{"compound": "CuAg2TaSSe3", "space_group": "Cm", "method": "BEEF-vdW", "mh* (harmonic average over directions) [m_0]": 1.052, "energy of mixing ΔE_mix (reference states: Ag3TaSSe3 and Cu3TaSSe3, both in space group R3m) [meV atom⁻¹]": -7.827}
{"compound": "BaTa2Se6", "space_group": "C2/m", "method": "r²SCAN", "mh* (harmonic average over directions) [m_0]": 0.408}
{"compound": "HfZrS3Se", "space_group": "C2/m", "system": "two-dimensional structure, 2-layer", "method": "rVV10", "mh* (harmonic average over directions) [m_0]": 0.238}
{"compound": "CaMgZn2Se4", "space_group": "Amm2", "method": "LDA", "remark": "doubtful", "mh* (harmonic average over directions) [m_0]": 1.628}
{"compound": "rubidium tetrathioarsenate (Rb3AsS4)", "space_group": "I-43m", "method": "r²SCAN", "mh* (harmonic average over directions) [m_0]": 1.901}
{"compound": "Zr3S2Se4", "space_group": "C2/m", "system": "two-dimensional structure, number of layers: 1", "method": "r2SCAN+D3(BJ)", "mh* (harmonic average over directions) [m_0]": 0.212}
{"compound": "TeSe2", "space_group": "R-3m", "system": "sheet, 2 layers", "method": "rVV10", "remark": "doubtful: the gap is so narrow that the bands may be inverted", "mh* (harmonic average over directions) [m_0]": 0.439}
{"compound": "KAg3ZrS4 (potassium silver zirconium sulfide)", "space_group": "P-43m", "method": "r²SCAN", "mh* (harmonic average over directions) [m_0]": 0.812, "G_Hill [GPa]": 6.28, "polycrystalline Young's modulus (Hill) [GPa]": 17.75, "C11 [GPa]": 57.47, "C12 [GPa]": 23.13, "C44 [GPa]": 2.70}
{"compound": "La2PbI2 (lanthanum lead iodide)", "space_group": "P-3m1", "system": "two-dimensional structure, number of layers: 1", "method": "HLE17", "remark": "doubtful", "mh* (harmonic average over directions) [m_0]": 1.541}
{"compound": "sodium hexachlorozirconate (Na2ZrCl6)", "space_group": "R-3", "system": "two-dimensional structure, number of layers: 1", "method": "HSEsol", "remark": "doubtful", "mh* (harmonic average over directions) [m_0]": 5.649}
{"compound": "Mg2Hg2STe3", "space_group": "Pm", "method": "r²SCAN", "mh* (harmonic average over directions) [m_0]": 0.250, "energy of mixing ΔE_mix (reference states: Mg4STe3 and Hg4STe3, both in space group R3m) [meV atom⁻¹]": 9.408}
{"compound": "In6AlGaSb8 (indium aluminum gallium antimonide)", "space_group": "Amm2", "method": "r²SCAN", "remark": "doubtful: the gap is so narrow that the bands may be inverted", "mh* (harmonic average over directions) [m_0]": 0.044}
{"compound": "CsKAl2Te4 (cesium potassium aluminum telluride)", "space_group": "C2", "method": "MGGAC", "mh* (harmonic average over directions) [m_0]": 0.962}
{"compound": "HfZr2S2Se4", "space_group": "Cm", "method": "r2SCAN+D3(BJ)", "mh* (harmonic average over directions) [m_0]": 0.309}
{"compound": "diindium pentatelluride(II)", "space_group": "C2/c", "system": "two-dimensional structure, 2-layer", "method": "vdW-DF-cx", "mh* (harmonic average over directions) [m_0]": 0.831}
{"compound": "Cs2MgZnTl2F8", "space_group": "Amm2", "method": "GGA-PBEsol", "mh* (harmonic average over directions) [m_0]": 1.373, "energy of mixing ΔE_mix (reference states: CsMgTlF4 and CsZnTlF4, both in space group I4mm) [meV atom⁻¹]": 1.257}
{"compound": "SrCaNCl", "space_group": "R3m", "method": "HISS", "remark": "doubtful", "mh* (harmonic average over directions) [m_0]": 2.796}
{"compound": "CdSnPAs", "space_group": "I212121", "method": "TASK", "mh* (harmonic average over directions) [m_0]": 0.153}
{"compound": "BiSbOS2", "space_group": "Cm", "method": "WC", "remark": "doubtful", "mh* (harmonic average over directions) [m_0]": 0.711}
{"compound": "silicon disulfide (SiS2)", "space_group": "P21/c", "method": "rVV10", "mh* (harmonic average over directions) [m_0]": 1.470, "G_Hill [GPa]": 10.60, "polycrystalline Young's modulus (Hill) [GPa]": 27.07, "Poisson's ratio (Hill)": 0.277}
{"compound": "Rb4ZnCdPbSn", "space_group": "Cm", "method": "GGA-PBEsol", "remark": "doubtful: the gap is so narrow that the bands may be inverted", "mh* (harmonic average over directions) [m_0]": 0.858}
{"compound": "In5P3As2", "space_group": "C2", "method": "EV93", "mh* (harmonic average over directions) [m_0]": 0.182}
{"compound": "TiSnS3Se", "space_group": "Pm", "method": "r2SCAN+D3(BJ)", "mh* (harmonic average over directions) [m_0]": 0.459}
{"compound": "AgAlSiTe3Se", "space_group": "P1", "method": "GGA-PBEsol", "remark": "doubtful", "mh* (harmonic average over directions) [m_0]": 0.322}